Computed values

rev-vdW-DF2 predicts that RuCl(ads) on RuAl(100) (Al-term., 5.6 CH₃/nm² preadsorbed) (slab cell with a surface area of 1.07 nm²) has a shortest Ru–Al bond length between adsorbate and surface of 2.48 Å, a nearest-neighbour distance from adsorbate Ru to surface Ru of 2.95 Å, a shortest Cl–Al bond length between adsorbate and surface of 2.31 Å and a Ru–Cl bond length in the adsorbate of 2.63 Å.